Computed values

harmonic transition-state theory on RPBE//rev-vdW-DF2 run on the reaction Al(C2H5)3* → Al(C2H5)2* + C2H5* on Al-terminated Al3Ti(110) precovered with 17.9 Ti per nm², 1.4 nm² cell (remark: the program warned about an electronic state; an adsorbed state may be short-lived; it may split as it lands; no saddle, and the path may rise further; may be too fast, as any rise to the separated fragments isn't counted) finished: log₁₀ of the forward rate constant k_f (s⁻¹) at 200 °C = 12.7, log₁₀ of the forward rate constant k_f (s⁻¹) at 300 °C = 12.7, log₁₀ of the forward rate constant k_f (s⁻¹) at 400 °C = 12.7
HSE06 on r2SCAN geometries run on amorphous In-Zn oxide (In:Zn = 2:1), Zn atom (neighbours O at 1.95, 2.04, 2.05, 2.11 and 2.45 Å; H at 1.97 Å; nearest metal Zn at 2.72 Å; 1.97 Å from the defect) at interstitial H (charge -1; as H on metal; nearest metals Zn at 2.0 Å, In at 2.0 Å, Zn at 2.0 Å, Zn at 2.3 Å and Zn at 3.1 Å) (remark: such values missed their lab check; a learned potential made the glass; it may ionize in a larger cell; usually not the lowest form at this charge) finished: C_Q(⁶⁷Zn) = -20.7 MHz, asymmetry parameter η of the electric field gradient tensor = 0.62
r2SCAN + T-matrix and Boltzmann transport run on zinc-blende Ge₀.₅Si₀.₅, Cr at an interstitial site, ordered model, charge +1, 5 unpaired electrons, no free-carrier scattering (remark: this method missed its lab check on dopants that give free carriers; leaves out scattering by the defect's spin or reorientation; the real, disordered material conducts heat much less well) finished: κ_ph (T = 300 K, n_def = 1 × 10¹⁷ cm⁻³) = 127 W/m-K, k_L (300 K, defect conc. 1e18 cm⁻³) = 125 W/m-K, κ_L at 300 K with 1 × 10¹⁹ defects/cm³ = 108 W/m-K, κ_ph (T = 300 K, N_def = 1 × 10²⁰ cm⁻³) = 60.7 W/m-K, κ_ph (T = 300 K, n_def = 1 × 10²¹ cm⁻³) = 24.1 W/m-K
HISS + transition-state theory with r2SCAN prefactors run on vacant O site in amorphous In–Si oxide (In:Si = 14:1), mean over sites (remark: a learned potential made the glass; not checked against measurements; leaves out hops that are too fast for the theory, which lowers the mean) finished: log₁₀ Γ_v (Γ_v in s⁻¹), minimum-barrier vacancy hop, charge +2, T = 100 °C = 3.8, log₁₀ Γ_v (Γ_v in s⁻¹), minimum-barrier vacancy hop, charge +2, T = 250 °C = 6.4, log₁₀ Γ_v (Γ_v in s⁻¹), minimum-barrier vacancy hop, charge +2, T = 400 °C = 7.7
r2SCAN+rVV10 run on TiN(111) with a complete NH monolayer at the would-be N positions, Cl atom (bonded to Ti of the surface; accepting an H bond from N; one of 2 alike) of reacted Cl2 (split into 2 × Cl (on Ti)), coverage 1.08 per nm² (remark: an idealized termination; other products may be lower) finished: distance from adsorbate Cl to the bonded surface Ti atom = 2.39 angstrom, hydrogen-bond distance to the H of the donor N–H group = 2.45 angstrom, z coordinate relative to the highest non-hydrogen atom of the slab without adsorbate = 2.7 angstrom
rev-vdW-DF2//r2SCAN+rVV10 run on β-Si3N4(0001) with 6.0 NH2 and 6.0 NH per nm², reaction N-H* + SiMe4 → N-SiMe3* + CH4 (first ligand exchange), 1.50 nm² cell (remark: not checked against measurements) finished: reactant adsorption energy (negative if bound) = -0.39 eV, reaction energy from separated reactants to separated products = -0.90 eV, ΔE (separated reactants → adsorbed products, before desorption) = -1.03 eV, energy change on desorption of the product molecule (adsorbed → gas) = 0.13 eV
ωB97M-V/SMD//B3LYP-D4 run on second transition state for hydrolysis of the Si–O bond in the SiGe cluster model Si(GeH₃)₃-OH in water, 3 further explicit waters, in pure water, associative path; at this point: Si-O breaks and H transfer finished: Wiberg bond order between the central Si and the leaving O = 0.45, IAO partial charge of the central Si = 0.87 e, q_IAO(leaving O) = -0.83 e
ωB97M-V//ωB97X-D3(BJ) run on gas-phase dissociative electron attachment e⁻ + NiMe2(tmeda) → NiMe(tmeda) + CH3⁻, tmeda: tetramethylethylenediamine (remark: not checked against measurements) finished: 0 K thermochemical threshold energy = 1.86 eV
binary-encounter-Bethe (BEB) theory on G0W0 levels//ωB97X-D3(BJ) run on gaseous Ge(CH2tBu)Cl3, name: trichloro(neopentyl)germane (remark: not checked against measurements) finished: E(σ_max) for electron-impact ionization = 70 eV
G0W0@ωB97X-D3(BJ)//ωB97X-D3(BJ) run on gaseous Sc(OMe)3, name: trimethoxoscandium (remark: not checked against measurements) finished: negative of the energy of occupied level 7 relative to vacuum, counted from the highest, degenerate levels grouped = 15.1 eV, negative of the energy of occupied level 8 relative to vacuum, counted from the highest, degenerate levels grouped = 21.5 eV, negative of the energy of occupied level 9 relative to vacuum, counted from the highest, degenerate levels grouped = 29.6 eV, negative of the energy of occupied level 10 relative to vacuum, counted from the highest, degenerate levels grouped = 38.5 eV
DFT-PBEsol run on In_4 on ML 1T-HfS₂, lowest form found, unreacted with the surface (remark: the same calculation in r2SCAN+rVV10 missed its lab check; a larger cell may hold a lower, longer shape) finished: average adatom–adatom binding energy per atom of the cluster, isolated-adatom reference (positive = attractive) = -0.16 eV, single-atom removal energy, referenced to an isolated adatom on the surface = -0.26 eV, mean adsorption energy per atom relative to free atoms (positive = exothermic) = 2.35 eV, E_frag (2 + 2 atoms, fragments adsorbed) = -0.28 eV
HSE06 on r2SCAN+rVV10 geometries run on rocksalt Al₀.₇₅Sc₀.₂₅N co-doped with 2.08% Hf on the cation sublattice and 2.08% C on the anion sublattice, stress-free, one quasi-random Al35Sc12HfCN47 cell (remark: not checked against measurements) finished: E_VBM − E_VBM(wurtzite), aligned at the anions = 0.57 eV, conduction band minimum relative to that of the wurtzite phase, anion-aligned = -0.82 eV
ωB97M-V/SMD//B3LYP-D4 run on third intermediate in the aqueous cleavage of the Si-Si bond of SiH2(NH2)-SiH3 (a cluster model of silicon-rich nitride) by HF, 3 further explicit waters, etchant at 1 mol/L, associative path; at this point: with the bond broken and a new group on the center finished: IAO partial charge of the central Si = 1.38 e, q_IAO(leaving Si) = -0.27 e
BEEF-vdW on rev-vdW-DF2 geometries run on clean W(110), ordered monolayer of the carboxylic acid C7H5F9O2 (R-COOH → RCOO* + ½ H2, R = 1H,1H,2H,2H-perfluorohexyl), 2.83 molecules per nm², 1 per cell (remark: not checked against measurements) finished: work function of the surface without the monolayer = 5.07 eV
HSE06 on r2SCAN+rVV10 geometries run on polar o-ZrO₂ with 12.5% of the cations replaced by Ce, clamped to the polar phase's (001) plane at -2% biaxial strain, in its own lowest orientation, one quasi-random Zr28Ce4O64 cell (remark: not checked against measurements) finished: computed energy gap (counting any defect levels) = 3.9 eV
r2SCAN on HSE06 geometries run on sapphire (alumina), Zr replacing Al paired with F replacing O, charge -1, spin 1/2, about C1 symmetry, nucleus: Zr with 5 O at 2.06 to 2.37 Å and 1 F at 2.11 Å, part of the defect and with the most spin finished: net spin within the atom's Voronoi cell = 0.567 electrons